Computed values

Task: estimate the r2SCAN meta-GGA result for YHfB4 (P6/mmm) (SL with (m, n) = (1, 1)).
Answer: formation energy per atom -0.87 eV/atom

Q: What does DFT-LDA give for InSbS3 (Pmn21) (remark: doubtful: it includes the strain energy of another functional's geometry)?
A: The formation energy per atom is -0.42 eV/atom.

Q: What does DFT (PBEsol) give for Al2S2Se (I41md)?
A: The C33 is 49.62 GPa, the C44 is 21.13 GPa, the highest zone-center phonon frequency of the computed cell is 498.7 cm⁻¹, the Poisson's ratio νH in the Hill approximation is 0.225, the longitudinal sound velocity vl (polycrystalline) is 4.492 km/s and the shear sound speed (polycrystalline) is 2.678 km/s.

Task: estimate the DFT (PBEsol) result for TiSiO4 (P2/c) (remark: without LO-TO splitting).
Answer: highest phonon wavenumber at q = 0 (without LO–TO splitting) 841 cm⁻¹